ordered WSi$_{0.5}$Ge$_{1.5}$ [Amm2, orthorhombic], (010) facet, film thickness 7.0 Å; PBE; density of states N(E) averaged over approximately E$_F$ ± 0.2 eV 0.637 states/eV per atom
VTi$_3$ZrN$_5$ [I4mm, tetragonal], (110) facet, film thickness 6.5 Å; PBE; density of states N(E) averaged over approximately E$_F$ ± 0.2 eV 0.444 states/eV per atom; maximum local spin moment 0.831 μB
rock-salt indium monoarsenide [Fm-3m, cubic], (001) facet, film thickness 14.1 Å; PBE+D3(BJ); density of states N(E) averaged over approximately E$_F$ ± 0.2 eV 0.593 states/eV per atom
hexagonal diamond elemental tin [P6$_3$/mmc, hexagonal], (0001) facet, H-terminated 15.1 Å slab; vdW-DF-C09; density of states N(E) averaged over approximately E$_F$ ± 0.2 eV 0.022 states/eV per atom; surface formation energy with respect to the bulk and H$_2$ molecules 0.415 J/m2
TaW [Cmmm, orthorhombic]; PBE; density of states N(E) averaged over approximately E$_F$ ± 0.2 eV 0.716 states/eV per atom; ⟨v$_F$⟩ 6.649 10⁵ m/s
PdRh [R-3m, rhombohedral], (10-11) facet, film thickness 4.7 Å; PBEsol; density of states N(E) averaged over approximately E$_F$ ± 0.2 eV 1.903 states/eV per atom
WMo3 [R-3m], (0001) surface, 5.5 Å film; LDA; density of states N(E) averaged over approximately E$_F$ ± 0.2 eV 1.129 states/eV per atom
ZrSeTe [P3m1, trigonal], nanosheet, 2L; PBE+D3(BJ); density of states N(E) averaged over approximately E$_F$ ± 0.2 eV 0.252 states/eV per atom
NiSi (nickel monosilicide), (001)-oriented film, ≈14 Å thick, Ni → Pt substitution at the outermost Ni sites; PBEsol; density of states N(E) averaged over approximately E$_F$ ± 0.2 eV 0.333 states/eV per atom
HfMoN2 [P-6m2]; PBE; density of states N(E) averaged over approximately E$_F$ ± 0.2 eV 0.278 states/eV per atom; ⟨v$_F$⟩ 2.171 10⁵ m/s; polycrystalline shear modulus in the Voigt-Reuss-Hill approximation 180.1 GPa; Hill-averaged Young's modulus 446.8 GPa; C$_{11}$ 512.8 GPa; C$_{12}$ 164.0 GPa
NiFe$_2$, (10-10)-oriented film, approx. thickness: 10 Å, orientation: {211} (parent cubic basis); PW91; density of states N(E) averaged over approximately E$_F$ ± 0.2 eV 1.064 states/eV per atom; spin polarisation near the Fermi level -63.29 %; maximum local spin moment 2.820 μB
ordered TiSi$_{0.5}$Ge$_{0.5}$ [C2/m, monoclinic]; LDA; density of states N(E) averaged over approximately E$_F$ ± 0.2 eV 0.476 states/eV per atom; ⟨v$_F$⟩ 3.713 10⁵ m/s
Cu$_2$InSb [P-6m2, hexagonal], (11-20) facet, film thickness 8.4 Å; AM05; density of states N(E) averaged over approximately E$_F$ ± 0.2 eV 0.499 states/eV per atom
ThCr2Si2-type Pd$_2$BaAs$_2$ [I4/mmm, tetragonal], (100) facet, film thickness 9.0 Å; r²SCAN; density of states N(E) averaged over approximately E$_F$ ± 0.2 eV 0.425 states/eV per atom
CuAg [P3m1, trigonal], (11-20) facet, film thickness 4.1 Å; r²SCAN; density of states N(E) averaged over approximately E$_F$ ± 0.2 eV 0.266 states/eV per atom
lautite (CuAsS), (001) facet, film thickness 10.7 Å; LDA; density of states N(E) averaged over approximately E$_F$ ± 0.2 eV 0.428 states/eV per atom
PtCu, (11-20) film, about 10 Å thick ({110} on the underlying cubic axes); AM05 (remark: doubtful); density of states N(E) averaged over approximately E$_F$ ± 0.2 eV 0.571 states/eV per atom
PdTiSi$_2$ [Pmc2$_1$, orthorhombic]; optB88-vdW; density of states N(E) averaged over approximately E$_F$ ± 0.2 eV 0.410 states/eV per atom
rock-salt GeC [Fm-3m], (001) surface, 10.9 Å film; revPBE (remark: doubtful); density of states N(E) averaged over approximately E$_F$ ± 0.2 eV 0.330 states/eV per atom
NbHfS$_4$ [P2/m, monoclinic]; LDA; density of states N(E) averaged over approximately E$_F$ ± 0.2 eV 0.390 states/eV per atom
PtTaAs$_2$Br$_2$ [Pm, monoclinic], nanosheet, 2L; LDA; density of states N(E) averaged over approximately E$_F$ ± 0.2 eV 0.510 states/eV per atom
Al$_5$Co [P2/m, monoclinic], (001) facet, film thickness 19.4 Å; PBE; density of states N(E) averaged over approximately E$_F$ ± 0.2 eV 0.491 states/eV per atom
InGaBi2 [P-4m2]; LDA (remark: doubtful: the k-mesh, or the interpolation on it, may be too coarse); density of states N(E) averaged over approximately E$_F$ ± 0.2 eV 0.283 states/eV per atom
TiHf$_2$C$_3$ [Immm, orthorhombic], (001) facet, film thickness 19.1 Å; PW91; density of states N(E) averaged over approximately E$_F$ ± 0.2 eV 0.247 states/eV per atom
SnHfSe$_2$Te$_2$ [Pm, monoclinic]; LDA; density of states N(E) averaged over approximately E$_F$ ± 0.2 eV 0.296 states/eV per atom
Ti2V2CN [C2/m], (100) surface, 6.8 Å film; optB88-vdW; density of states N(E) averaged over approximately E$_F$ ± 0.2 eV 0.868 states/eV per atom; spin polarisation near the Fermi level 12.62 %; maximum local spin moment 1.019 μB
Te (tellurium) [Pm-3m, cubic]; RPBE; density of states N(E) averaged over approximately E$_F$ ± 0.2 eV 0.599 states/eV per atom; ⟨v$_F$⟩ 15.13 10⁵ m/s
AgLi$_2$ [R3m, rhombohedral], (11-20) facet, film thickness 7.4 Å; PBEsol; density of states N(E) averaged over approximately E$_F$ ± 0.2 eV 0.438 states/eV per atom
Au3Cu [Pm-3m]; PBEsol; density of states N(E) averaged over approximately E$_F$ ± 0.2 eV 0.316 states/eV per atom; ⟨v$_F$⟩ 8.232 10⁵ m/s
face-centered cubic platinum; PBEsol; density of states N(E) averaged over approximately E$_F$ ± 0.2 eV 1.882 states/eV per atom; ⟨v$_F$⟩ 4.102 10⁵ m/s
Ag$_2$BaAs$_2$ [I4/mmm, tetragonal], (100) facet, film thickness 4.5 Å; PBE (remark: doubtful); density of states N(E) averaged over approximately E$_F$ ± 0.2 eV 0.236 states/eV per atom
ordered InP$_{0.5}$As$_{0.5}$ [R-3m, rhombohedral], (11-20) facet, film thickness 7.8 Å; LDA; density of states N(E) averaged over approximately E$_F$ ± 0.2 eV 0.436 states/eV per atom